1. SiSn (#156): DFT (r2SCAN) a-axis lattice constant 4.253 Å, c-axis length 10.40 Å
2. Hg2Cd4SSe5 (#156), neutral Se_Hg defect (next to 1 S and 3 Se), 36-atom cell, chemical potentials of the pure elements: DFT (LDA) (remark: doubtful: it includes the strain energy of another functional's geometry) energy of formation 1.62 eV
3. TaLa2SbO8 (#8): hybrid DFT (HSE06) calculated band gap 4.86 eV
4. CSi3 (11-20) (#156), 6.7 Å thick film: DFT-PBE calculated direct band gap 0.455 eV
5. platinum disulfide (#164), sheet, 2-layer-thick film: DFT-PBEsol IP 5.35 eV
6. C16 NiZr2 (101), 6.1 Å thick film: DFT-PBE near-Fermi-level density of states (DOS, window half-width ≈ 0.2 eV) 1.270 states/eV per atom
7. calcite-type magnesium carbonate, neutral v_Mg defect, periodic cell with 40 atoms: LAK net spin magnetization integrated over the cell 2 μB, maximum atom-resolved spin moment 0.163 μB
8. Al4GaAs3Sb2 (#8), Si_Sb defect (site 1 of 2), site fraction 1/6: hybrid DFT (HSE06) calculated widest band gap in the vicinity of the Fermi level 0.644 eV, calculated HOMO-LUMO gap 0.000 eV
9. lanthanum phosphate (#141), Cl_O defect, site fraction 1/24: DFT-PBE a-axis lattice constant 7.408 Å, c-axis length 6.388 Å, average nearest-neighbor distance at the doped site 2.536 Å, change in average atomic volume 3.483 %
10. AlBN2 (#160): revPBE (remark: doubtful: it includes the strain energy of another functional's geometry) formation energy -0.78 eV per atom
11. In3As2Sb (#156): DFT-PBE (remark: doubtful: it includes the strain energy of another functional's geometry) formation energy -0.18 eV per atom
12. K6MgO4 (P63mc), neutral Li interstitial, 44-atom cell: DFT (r2SCAN) maximum host-atom displacement 1.301 Å
13. AgNaF2 (#6), O_F defect (site 5 of 6), O doping level: 16.7%: DFT-PBEsol a-axis lattice constant 5.710 Å, length of lattice vector b 3.201 Å, c-axis length 8.744 Å, average distance from the impurity site to the 6 nearest atoms 2.325 Å, change in average atomic volume -0.764 %
14. Ti2ZrSc4O12 (#148): rigid-ion Morse (force field) elastic tensor component C44 128.1 GPa, maximum zone-centre vibrational frequency of the computational cell 830.1 cm-1, E_mix (ref. Sc4Ti3O12 and Sc4Zr3O12, both R-3) -7.772 meV atom⁻¹
15. InAlNb6 (#200), neutral Nb_In defect, 32-atom cell, chemical potentials of the pure elements: DFT-PBEsol energy of formation -0.20 eV
16. pyrite-type platinum diphosphide (001) (#205), 5.7 Å thick film: DFT-PBEsol CBM depth below vacuum 4.93 eV